diffusion of the pair of substitutional As and a vacancy on Si sites along the (011) twin boundary in C54 TiSi2, with a the shortest axis and c the longest / RPBE (remark: not checked against measurements) / migration energy along [100]: 1.31 eV / migration energy along [01-1]: 1.22 eV / excess migration barrier over bulk for the easiest direction: 0.52 eV / migration barrier in the easiest direction minus the bulk's, plus the segregation energy: -0.05 eV
fluorite CaF2, Cr_{i} diffusion, path: the lowest for long-range travel, charge +1 / r2SCAN (remark: depends on the cell's size; not checked against measurements) / barrier height for migration: 1.58 eV / migration volume (positive if pressure raises the barrier): 12.9 Å^3
NTa (P-6m2), Li_{i} diffusion / PBEsol on r²SCAN geometries (remark: not checked against measurements) / 3D migration barrier: 5.56 eV / solution energy at the highest saddle point, relative to bulk Li: 8.63 eV
(110) twin-boundary diffusion of interstitial F in MnP-type NiSi / RPBE (remark: not checked against measurements; a path might leave an antisite behind; some host atoms leave their sites in the lowest form) / migration energy along [001]: 1.03 eV / migration energy along [1-10]: 1.03 eV / excess migration barrier over bulk for the easiest direction: 0.43 eV / migration barrier in the easiest direction minus the bulk's, plus the segregation energy: -0.42 eV
Al (Fm-3m), Os diffusion by exchange with a vacancy, on Al's site, paired with a vacancy of Al / PBEsol on r²SCAN geometries (remark: not checked against measurements) / 3D migration barrier: 2.11 eV / energy of the highest solute–vacancy exchange transition state above the lowest-energy solute–vacancy pair: 2.11 eV / vacancy–solute binding energy, positive for attraction: -0.05 eV
MoP (P-6m2), K diffusion by exchange with a vacancy, on Mo's site, paired with a vacancy of Mo / r2SCAN (remark: not checked against measurements; a structure wasn't relaxed in its final electronic state; an upper bound; activation energies built on it missed their lab check) / barrier to migration parallel to the (001) plane: 3.97 eV / upper bound on the migration barrier for three-dimensional diffusion: 5.39 eV / energy of the highest solute–vacancy exchange transition state above the lowest-energy solute–vacancy pair: 0.56 eV
HfN (Fm-3m), Ir diffusion by exchange with a vacancy, on Hf's site, paired with a vacancy of Hf / optB86b-vdW on r²SCAN geometries (remark: not checked against measurements; activation energies built on it missed their lab check) / 3D migration barrier: 2.83 eV / energy of the highest solute–vacancy exchange transition state above the lowest-energy solute–vacancy pair: 0.73 eV
diffusion of the interstitial N along the (101)[010] symmetric tilt grain boundary in θ-CuAl2 / r2SCAN (remark: not checked against measurements; a lower structure of the clean boundary exists) / migration energy along [010]: 2.65 eV / migration energy along [-101]: 2.65 eV / excess migration barrier over bulk for the easiest direction: 0.87 eV / migration barrier in the easiest direction minus the bulk's, plus the segregation energy: 0.36 eV
diffusion of the pair of substitutional Cl and a vacancy on Ru sites along the Σ5 (210)[001] symmetric tilt grain boundary in CsCl-type RuAl / RPBE (remark: not checked against measurements; may depend on the cell's width) / migration energy along [001]: 1.73 eV / excess migration barrier over bulk for the easiest direction: -0.42 eV / migration barrier in the easiest direction minus the bulk's, plus the segregation energy: -1.99 eV
Si2W (I4/mmm), Nb_{i} diffusion / r2SCAN (remark: not checked against measurements) / barrier to migration parallel to the (001) plane: 1.96 eV / upper bound on the migration barrier for three-dimensional diffusion: 3.99 eV / relative energy of the true interstitial configuration, referenced to the most stable configuration with the atom on a host site: 0.59 eV / Em for the direct interstitial mechanism, solute never residing on a host site: 1.37 eV
NTa2 (P-31m), In diffusion by exchange with a vacancy, on Ta's site, paired with a vacancy of Ta / r2SCAN (remark: not checked against measurements; activation energies built on it missed their lab check) / barrier to migration parallel to the (001) plane: 3.97 eV / upper bound on the migration barrier for three-dimensional diffusion: 4.49 eV / energy of the highest solute–vacancy exchange transition state above the lowest-energy solute–vacancy pair: 0.94 eV
AlCTi2 (P63/mmc), Na diffusion by exchange with a vacancy, on Al's site, paired with a vacancy of Al / r2SCAN (remark: not checked against measurements; a structure wasn't relaxed in its final electronic state; activation energies built on it missed their lab check) / barrier to migration parallel to the (001) plane: 0.85 eV / energy of the highest solute–vacancy exchange transition state above the lowest-energy solute–vacancy pair: 0.39 eV